Computed values

Dy4InGa3O12 [Ia-3] / r²SCAN (remark: 4f moments left out) / net magnetic moment μ: 0.00 μB per atom
MgHgS2 [R-3m], (01-12) surface / r²SCAN / ionization potential: 6.04 eV
CaSiAs2 [I-42d], (101) facet / r²SCAN (remark: perhaps lowered by a distortion) / surface energy: 0.74 J m-2
K3SbO4 [P-1], (101) facet / r2SCAN+rVV10 / surface energy: 0.52 J m-2
NiSi2 [Fm-3m], (331) facet, spin polarisation off / GGA-PBEsol / electron work function: 4.76 eV [expt.: NiSi2 (Fm-3m): work function 5.03 eV]
LiAsTeO6 [P312] / r²SCAN / atomic volume: 11.2 Å³/atom
NaHfPd6 [P4/mmm] / r²SCAN / E_form: -0.49 eV atom⁻¹
K2Hf3Pd9P7 [P-6] / r²SCAN / net magnetic moment μ: 0.00 μB per atom
CaB6 [Pm-3m], (111) facet / r²SCAN / r2SCAN E_ads(NH3, molecular): -0.87 eV
ZrNiSb [Pnma], (210) facet, spin polarisation off / r²SCAN / electron work function: 4.03 eV
Sc2HfCo4Ge2Si2 [Immm] / r²SCAN / atomic volume: 14.3 Å³/atom
α-Al4SiC4 / r²SCAN / G-modulus: 122 GPa / Young's modulus (Y): 292 GPa